PBEsol+D3 gives the (10-10) facet of caesium calcium iodide [R-3c, No. 167] (film 10.0 angstroms in thickness) (remark: doubtful: it includes the strain energy of another functional's geometry) a surface energy σ of 0.35 J/m2.
PET-OMAD-S (machine-learned potential) predicts that the (10-10) facet of strontium monotelluride [P63/mmc, No. 194] (film 11.9 angstroms in thickness) has a surface energy σ of 0.44 J/m2.
SOGGA predicts that the (110) facet of Co4Ir5 [I4/mmm, No. 139] (film 11.0 angstroms in thickness) (remark: not the ground state; doubtful: it includes the strain energy of another functional's geometry) has a surface energy σ of 3.34 J/m2.
DFT-PBEsol gives the (110) facet of Mo2V9 [C2/m, No. 12] (film 11.9 angstroms in thickness) a surface energy σ of 3.06 J/m2.
vdW-DF3-opt2 predicts that the (100) surface of SrTiN2 [P4/nmm] (5.8 Å film) (remark: doubtful: it includes the strain energy of another functional's geometry) has a surface energy σ of 1.50 J/m2.
DFT-PBEsol gives the (110) facet of Nb5S2 [I4/mmm, No. 139] (film 9.5 angstroms in thickness) a surface energy σ of 1.70 J/m2.
SevenNet-l3i5 (machine-learned potential) gives the (110) facet of NiPt3Fe2 [P4/mmm, No. 123] (film 7.6 angstroms in thickness) a surface energy σ of 1.98 J/m2.
BEEF-vdW predicts that the (100) facet of PtRh3 [I4/mmm, No. 139] (film 9.5 angstroms in thickness) (remark: doubtful: it includes the strain energy of another functional's geometry) has a surface energy σ of 2.24 J/m2.
MS0 predicts that the (10-10) surface of NiAl5 [P-3m1] (7.3 Å film) (remark: doubtful: it includes the strain energy of another functional's geometry) has a surface energy σ of 1.08 J/m2.
r2SCAN+D3(BJ)+SOC gives the (11-20) facet of Zn2Cd3S2Te3 [R3m, No. 160] (film 8.5 angstroms in thickness) (remark: doubtful: it includes the strain energy of another functional's geometry) a surface energy σ of 0.31 J/m2.
DFT-r2SCAN gives the (001) facet of Ca8PN4 [F-43m, No. 216] (film 5.2 angstroms in thickness) (remark: doubtful: it includes the strain energy of another functional's geometry) a surface energy σ of 0.52 J/m2.
r2SCAN+SOC gives the (001) surface of BaTeS3 [Pnma] (5.5 Å film) (remark: doubtful: it includes the strain energy of another functional's geometry) a surface energy σ of 0.29 J/m2.
DFT-PBEsol predicts that the (100) facet of CdPb2S3 [Imm2, No. 44] (film 8.4 angstroms in thickness) has a surface energy σ of 0.29 J/m2.
PET-MAD-S 1.6 (machine-learned potential) gives the (001) facet of CuAu4 [I4/mmm, No. 139] (film 9.7 angstroms in thickness) a surface energy σ of 1.05 J/m2. Measurements on Cu0.2Au0.8 (alloy) find a mean surface energy of 1.14 J/m² (1123 K).
PET-OMAD-S (machine-learned potential) gives the (10-10) facet of NbTa2P3 [R32, No. 155] (film 8.2 angstroms in thickness) a surface energy σ of 2.55 J/m2.
DFT-r2SCAN predicts that the (100) facet of Co5Cr [C2/m, No. 12] (film 3.7 angstroms in thickness) (remark: doubtful) has a surface energy σ of 2.73 J/m2.
PET-OMat-S (machine-learned potential) predicts that the (110) facet of GaRh2V [P4/mmm, No. 123] (film 3.9 angstroms in thickness) has a surface energy σ of 2.02 J/m2.
DFT-r2SCAN gives the (10-10) facet of NbTiGe [P-62m, No. 189] (film 11.9 angstroms in thickness) a surface energy σ of 2.37 J/m2.
EAM (force field) predicts that the (101) facet of CuNiZr4 [P4/mcc, No. 124] (film 6.0 angstroms in thickness) has a surface energy σ of 1.91 J/m2.
PET-OMat-S (machine-learned potential) predicts that the (10-11) surface of CaPt6B2 [P6/mmm] (3.6 Å film) has a surface energy σ of 1.48 J/m2.
DFT-PBEsol gives the (11-20) facet of VLa2MgO6 [R-3, No. 148] (film 8.3 angstroms in thickness) a surface energy σ of 1.10 J/m2.
DFT-PBEsol gives the (110) facet of InRh2Nb2Sb [I-42d, No. 122] (film 4.3 angstroms in thickness) a surface energy σ of 1.88 J/m2.
DFT-PBEsol predicts that the (110) facet of Nb2TiZr2N5 [I4mm, No. 107] (film 4.4 angstroms in thickness) has a surface energy σ of 1.45 J/m2.
PET-OMat-S (machine-learned potential) predicts that the (110) surface of Fe3Ge [Fm-3m] (4.0 Å film) has a surface energy σ of 1.67 J/m2.